Calculated properties

baddeleyite-type hafnium(IV) oxide, W_Hf–La_Hf, charge 0, spin 1/2, about C1 symmetry, nucleus: Hf with 7 O at 2.04 to 2.39 Å, 3.47 Å from the atom with the most spin / PBEsol on HSE06 geometries (remark: hardly checked against measurements for such a metal; the isotropic part lacks core polarization) / isotropic ¹⁷⁷Hf hyperfine coupling a 7.04 MHz / axial ¹⁷⁷Hf hyperfine coupling b (A∥ = a + 2b) 0.77 MHz